orthorhombic Rh4Ga21 [Cmce] / DFT (r2SCAN) / electrons per atom (filled shells, Rh 4d) 8.3 / band centre from the Fermi level (filled shells, Rh 4d) -3.29 eV / electrons per atom (filled shells, Ga 4s) 1.1 / band centre from the Fermi level (filled shells, Ga 4s) -6.36 eV / electrons per atom (filled shells, Ga 4p) 1.9 / band centre from the Fermi level (filled shells, Ga 4p) -4.13 eV
orthorhombic TiWB4 [Immm] / DFT (r2SCAN) / absorption of a small sphere in water (400 to 700 nm) 20 μm²/μm³ / absorption of a small sphere in water (700 to 1350 nm) 3.0 μm²/μm³
tetragonal Ag3AlTe4 [I-42m] / r²SCAN+rVV10 / permittivity at 633 nm (ε1) 0.37 / permittivity at 633 nm (ε2) 1.2
tetragonal Er11In6Si4 [I4/mmm] / DFT (r2SCAN) / states at the Fermi level per eV per atom of its element (Er 5d) 0.51 / states at the Fermi level per eV per atom of its element (In 5s) 0.024 / states at the Fermi level per eV per atom of its element (In 5p) 0.42 / states at the Fermi level per eV per atom of its element (Si 3p) 0.13
monoclinic Ac3PtO6 [P2/m] / DFT (r2SCAN) / electrons per atom (filled shells, Pt 5d) 7.9 / band centre from the valence band top (filled shells, Pt 5d) -2.84 eV / electrons per atom (filled shells, Ac 6d) 1.1 / band centre from the valence band top (filled shells, Ac 6d) -2.72 eV / electrons per atom (filled shells, Ac 5f) 0.4 / band centre from the valence band top (filled shells, Ac 5f) -2.13 eV
tetragonal Ta2W3 [P4/mmm] / DFT (r2SCAN) / permittivity at 633 nm (ε1) -3.6 / permittivity at 633 nm (ε2) 19
TlEu2Br6 [P-31m] / r²SCAN+rVV10 / nearest neighbours (Eu–Br) 2.92 Å / nearest neighbours (Tl–Br) 3.27 Å
C10H11ClN2O2S [P-1] / r²SCAN+rVV10 / electron mass (at 6° from [1−1−1]) 6.2 m_e / electron mass (at 24° from [101]) 17 m_e / electron mass (at 28° from [11−1]) 35 m_e
Ca4CuIn [C2/c] / DFT (r2SCAN) / states at the Fermi level per eV per atom of its element (Ca 3d) 0.46 / states at the Fermi level per eV per atom of its element (Cu 3d) 0.046 / states at the Fermi level per eV per atom of its element (In 5s) 0.017 / states at the Fermi level per eV per atom of its element (In 5p) 0.77
triclinic La2Ru2In3 [P-1] / DFT (r2SCAN) / electrons per atom (filled shells, In 5s) 1.1 / band centre from the Fermi level (filled shells, In 5s) -6.07 eV / electrons per atom (filled shells, In 5p) 2.0 / band centre from the Fermi level (filled shells, In 5p) -2.74 eV
monoclinic ordered AlTeBr0.5Cl0.5 [Cm] / r²SCAN+rVV10 / bulk modulus 14 GPa
triclinic C12H17Cl3N2Pd [P-1] / r²SCAN+rVV10 / formation energy -0.2 eV/atom
monoclinic PbHf(AsO4)2 [C2/m] / r²SCAN shifted to the HSE06 gap+SOC / refractive index at long wavelengths 1.87 / electronic permittivity 3.49 / refractive index at 589 nm 1.90 / birefringence at long wavelengths 0.079 / birefringence at 589 nm 0.083 / Abbe number 34
monoclinic C3H12Ga2N2Se7 [P21] / r²SCAN+rVV10 / nearest neighbours (N–H) 1.03 Å / nearest neighbours (H–C) 1.09 Å / nearest neighbours (H–Se) 2.31 Å / nearest neighbours (Se–Se) 2.35 Å / nearest neighbours (Ga–Se) 2.38 Å
rhombohedral Hf2C [R-3m] / DFT (r2SCAN) (remark: metallic, and in good metals electrons carry most of the heat) / electronic thermal conductivity by Wiedemann Franz at 300 K 20 W/(m K) / bulk over shear modulus 2.49 / longitudinal sound speed 4.16 km/s / transverse sound speed 2.13 km/s / mean sound speed 2.38 km/s / Debye temperature 280 K / minimum lattice thermal conductivity 0.73 W/(m K)
monoclinic Yb2Zn3Ge3 [C2/m] / DFT (r2SCAN) / elastic constant (C46) 4.7 GPa